Simulation summary

| Compound | Space group | Functional | Remark | Result |
|---|---|---|---|---|
| hexagonal Hf-In compound Hf5In | P-62m | r²SCAN | metallic, and in good metals electrons carry most of the heat | carrier thermal conductivity LσT at room temperature calculated with PBEsol 8.5 W/mK; bulk modulus divided by modulus of rigidity 1.76; longitudinal elastic wave velocity (v_l) 3.93 km/s; transverse acoustic velocity 2.24 km/s; Debye-averaged speed of sound 2.49 km/s; T_Debye 264 K; κ_min 0.59 W/mK |
| Heusler ScAg2In | - | r²SCAN | metallic, and in good metals electrons carry most of the heat | electronic thermal conductivity from the Wiedemann–Franz law at room temperature 36 W/mK; bulk modulus divided by modulus of rigidity 3.38; longitudinal elastic wave velocity (v_l) 4.05 km/s; transverse acoustic velocity 1.86 km/s; Debye-averaged speed of sound 2.10 km/s; T_Debye 234 K; κ_min 0.60 W/mK |